Computed values

polar-oriented GaN with SiO$_{2}$ overlayers, Ga atom (bonded to 1 H at 1.82 Å and 4 N at 1.97 to 2.02 Å; bonded to the added H; 5.8 Å into the GaN from the interface at the Ga face (0001) of GaN) at interstitial H (charge -1; 5.2 Å into the GaN from the interface at the Ga face (0001) of GaN) in a stack by r2SCAN ΔSCF on HSE06 geometries (remark: atoms' shifts narrowly missed their lab check; one small model of the interface) -> core-level Ga 2p binding-energy shift (relative to the same atom without the defect) -0.70 eV
amorphous In-Ga oxide (In:Ga = 1:5), Ga atom (with a share of the trapped electrons; neighbours O at 1.87, 1.95 and 2.02 Å; nearest metal Ga at 2.56 Å; 1.48 Å from the defect) at an O vacancy (charge 0; the missing O was bonded to 3 Ga; nearest metals Ga at 1.5 Å, Ga at 1.6 Å, Ga at 2.3 Å, In at 3.1 Å and Ga at 3.4 Å) by LAK ΔSCF on r2SCAN geometries (remark: not checked against measurements; a learned potential made the glass) -> core-level Ga 2p binding-energy shift (relative to its element's mean in the defect-free film) -0.34 eV
amorphous InGaZnO$_{4}$ generated with a cooling rate of 3 K/ps, random atom, pristine structure by HSE06 ΔSCF on r2SCAN geometries (remark: not checked against measurements; a learned potential made the glass) -> core-level Ga 2p binding-energy shift (relative to its element's mean in the defect-free film, mean over 14 sites) -0.10 eV, core-level Ga 2p binding-energy shift (relative to its element's mean in the defect-free film, lowest of 14 sites) -0.57 eV, core-level Ga 2p binding-energy shift (relative to its element's mean in the defect-free film, highest of 14 sites) 0.40 eV, scatter (1σ) of the core-level Ga 2p binding-energy shift (over 14 sites) 0.27 eV, core-level Ga 2p binding-energy shift (relative to its element's mean in the defect-free film, mean over the 11 sites where it's bonded to 4 O) -0.15 eV, core-level Ga 2p binding-energy shift (relative to its element's mean in the defect-free film, mean over the 3 sites where it's bonded to 5 O) 0.10 eV
amorphous In-Ga-Zn-O (In:Ga:Zn = 1:2:1), Ga atom (neighbours O at 1.83, 1.85 and 1.89 Å; H at 1.61 Å; nearest metal Ga at 2.98 Å; 1.61 Å from the defect) at an O vacancy holding one H (charge +1; as H on metal; the missing O was bonded to 1 In, 2 Ga and 1 Zn; nearest metals Ga at 1.8 Å, In at 2.0 Å, Ga at 2.5 Å, Zn at 2.6 Å and Ga at 3.7 Å) by r2SCAN ΔSCF (remark: not checked against measurements; a learned potential made the glass; without the cell's charged background, about 0.2 eV higher per unit of positive charge) -> core-level Ga 2p binding-energy shift (relative to its element's mean in the defect-free film) -0.08 eV
GaAs, point defect $\mathrm{S_{As}}$, charge +1, atom: Ga with 3 As at 2.44 Å and 1 S at 2.49 Å, 2.5 Å from the defect by PBEsol ΔSCF on r2SCAN geometries (remark: such values missed their lab check, which had only other elements; one k-point can split like atoms by about 0.3 eV) -> core-level Ga 2p binding-energy shift (relative to the perfect crystal) 0.57 eV
a-GaZnO (Ga:Zn = 1:5), Ga atom (neighbours O at 1.83, 1.83 and 1.87 Å; H at 1.61 Å; nearest metal Zn at 2.89 Å; 1.61 Å from the defect) at interstitial H (charge -1; as H on metal; nearest metals Ga at 1.6 Å, Zn at 2.0 Å, Zn at 2.8 Å, Zn at 2.9 Å and Zn at 3.1 Å) by r2SCAN ΔSCF (remark: not checked against measurements; a learned potential made the glass; usually not the lowest form at this charge; includes a lasting rearrangement of the glass; without the cell's charged background, about 0.2 eV higher per unit of positive charge) -> core-level Ga 2p binding-energy shift (relative to its element's mean in the defect-free film) -0.29 eV
amorphous In-Ga-Zn oxide (In:Ga:Zn = 1:3:6), Ga atom (neighbours O at 1.84, 1.87 and 1.91 Å; H at 1.57 Å; nearest metal Ga at 2.98 Å; 1.57 Å from the defect) at interstitial H (charge -1; as H on metal; nearest metals Ga at 1.6 Å, In at 2.4 Å, Zn at 2.9 Å, Ga at 2.9 Å and Ga at 3.0 Å) by LAK ΔSCF on r2SCAN geometries (remark: not checked against measurements; a learned potential made the glass; usually not the lowest form at this charge; without the cell's charged background, about 0.2 eV higher per unit of positive charge) -> core-level Ga 2p binding-energy shift (relative to its element's mean in the defect-free film) 0.22 eV
a-GaZnO (Ga:Zn = 5:1), metal with a share of the trapped electrons at an O vacancy holding one H (charge -1; with two electrons trapped on metals) by LAK ΔSCF on r2SCAN geometries (remark: not checked against measurements; a learned potential made the glass; without the cell's charged background, about 0.2 eV higher per unit of positive charge; most sites are probably less stable than at charge +1) -> core-level Ga 2p binding-energy shift (relative to its element's mean in the defect-free film, mean over 12 sites where that is Ga) -0.65 eV, core-level Ga 2p binding-energy shift (relative to its element's mean in the defect-free film, lowest of 12 sites where that is Ga) -0.93 eV, core-level Ga 2p binding-energy shift (relative to its element's mean in the defect-free film, highest of 12 sites where that is Ga) -0.34 eV, core-level Ga 2p binding-energy shift (relative to its element's mean in the defect-free film, mean over the 6 sites where it's bonded to 3 O) -0.67 eV, core-level Ga 2p binding-energy shift (relative to its element's mean in the defect-free film, mean over the 4 sites where it's bonded to 3 O and 1 H) -0.55 eV
GaN, point defect $\mathrm{W_{Ga}}$, charge +3, atom: Ga with 4 N at 1.91 to 2.08 Å, 3.3 Å from the defect by r2SCAN ΔSCF (remark: such values missed their lab check, which had only other elements) -> core-level Ga 2p binding-energy shift (relative to the perfect crystal) 1.39 eV, initial-state part of the Ga 2p shift (relative to the perfect crystal) 1.43 eV, final-state (screening) part of the Ga 2p shift (relative to the perfect crystal) -0.04 eV
amorphous In-Ga-Zn-O (In:Ga:Zn = 2:1:2), Ga atom (neighbours O at 1.82, 1.87, 1.91 and 1.96 Å; nearest metal Zn at 2.85 Å; 2.78 Å from the defect) at an O vacancy (charge +2; the missing O was bonded to 1 In and 2 Ga; nearest metals Ga at 2.6 Å, In at 2.7 Å, Ga at 2.8 Å, Zn at 3.3 Å and Ga at 3.3 Å) by LAK ΔSCF on r2SCAN geometries (remark: not checked against measurements; a learned potential made the glass; without the cell's charged background, about 0.2 eV higher per unit of positive charge) -> core-level Ga 2p binding-energy shift (relative to its element's mean in the defect-free film) 0.69 eV
amorphous In-Ga-Zn-O (In:Ga:Zn = 3:1:2), random atom, pristine structure by LAK ΔSCF on r2SCAN geometries (remark: not checked against measurements; a learned potential made the glass) -> core-level Ga 2p binding-energy shift (relative to its element's mean in the defect-free film, mean over 14 sites) -0.03 eV, core-level Ga 2p binding-energy shift (relative to its element's mean in the defect-free film, lowest of 14 sites) -0.30 eV, core-level Ga 2p binding-energy shift (relative to its element's mean in the defect-free film, highest of 14 sites) 0.30 eV, scatter (1σ) of the core-level Ga 2p binding-energy shift (over 14 sites) 0.17 eV, core-level Ga 2p binding-energy shift (relative to its element's mean in the defect-free film, mean over the 9 sites where it's bonded to 4 O) 0.02 eV, core-level Ga 2p binding-energy shift (relative to its element's mean in the defect-free film, mean over the 5 sites where it's bonded to 5 O) -0.11 eV
Al$_{2}$O$_{3}$ on the As-terminated (001) face of GaAs, Ga atom (bonded to 4 As at 2.45 to 2.46 Å; 8.2 Å into the GaAs from the interface) in a stack by HSE06 ΔSCF (remark: atoms' shifts narrowly missed their lab check; one small model of the interface) -> core-level Ga 2p binding-energy shift (relative to the mean line inside the GaAs) 0.01 eV